DFT-r2SCAN run on Ti2GaGe2 in P4/mbm (remark: the magnetic order is undecided) finished: maximum local moment m_max = 0.37 Bohr magnetons, Js = 0.13 T, abs(P(EF)) = 22 %, E(lowest non-FM order) − E(FM) = 2.7 meV per magnetic atom